Calculated properties

## IrNi2MgB (P4/mmm, tetragonal)
OFR2 results
enthalpy of formation: -0.31 eV per atom

## CdPbSnSe2Te (Imm2)
PBEsol results
remark: doubtful: it relaxed to a cell whose proportions differ from the given one's by over 8%
electronic density of states near the Fermi level (within about 0.4 eV): 0.139 states/eV per atom
highest zone-center phonon frequency of the computed cell: 141.8 1/cm
mixing energy relative to Pb2SnSe2Te and Cd2SnSe2Te in the Immm structure: 11.60 meV per atom

## Ga5P4Sb (Imm2), +0.5% biaxial strain in the (100) plane
DD-r²SCANH results
calculated VBM–CBM gap: 1.41 eV

## CuAl7 (P4/mmm, tetragonal), lattice parameters set to AgAl7 values
r²SCAN-L results
remark: doubtful
electronic density of states near the Fermi level (within about 0.2 eV): 0.363 states/eV per atom

## V3Au2 (I4/mmm, tetragonal)
PBEsol results
average volume per atom: 14.5 Å³/atom

## HfAuAl (F-43m, cubic), ε_biax = +1% in the (001) plane
LDA results
average volume per atom: 19.8 Å³/atom

## LiSnAs (P3m1, trigonal)
rev-vdW-DF2 results
lowest zone-center optical phonon frequency (negative if imaginary): 157.0 1/cm

## HfTi2S6 (P-31m, trigonal), ε_biax = -1% in the (0001) plane
r²SCAN+D3(BJ) results
lattice strain Δd/d_0 of the (0001) planes: 0.411 %